With SCAN, we obtain for titanium incorporated on the niobium sublattice (next to 2 As and 4 P) in Nb3TaAs2P2 (P1) (1 in 9) (remark: doubtful: it includes the strain energy of another functional's geometry) a substitution energy of -0.09 eV.
With rev-vdW-DF2, we obtain for antimony incorporated on the tin sublattice (site 2 of 2) in Sn4PbTe5 (C2/m) (1 in 12) a calculated gap between the highest occupied and lowest unoccupied levels of 0.000 eV.
With DFT (PBEsol), we obtain for the (100) surface of TaWMo2 (Immm) (11.1 Å film) a γ_surf of 3.92 J m-2.
Calculations on cadmium incorporated on the indium sublattice (site 3 of 6) in In3N2P (P3m1) (1 in 18) with DFT (PBEsol) yield a DOS within ~0.4 eV of EF of 0.105 states/eV per atom.